Calculated properties

Q: What does r²SCAN give for LiBe2AlSe4 in I-42m?
A: The electron density of states mass is 0.52 m_e, the effective density of conduction states at 300 K is 9.4e+18 per cm³, the distance to the next conduction band is 0.00 eV, the hole mass is 0.81 m_e, the hole density of states mass is 2.1 m_e and the effective density of valence states at 300 K is 7.8e+19 per cm³.

Q: What does r²SCAN give for Cs2Sb3O(PO4)3 in P-1?
A: The electron density of states mass is 5.1 m_e, the effective density of conduction states at 300 K is 2.9e+20 per cm³, the distance to the next conduction band is 0.01 eV, the hole mass is 7.7 m_e, the hole density of states mass is 6.2 m_e and the effective density of valence states at 300 K is 3.9e+20 per cm³.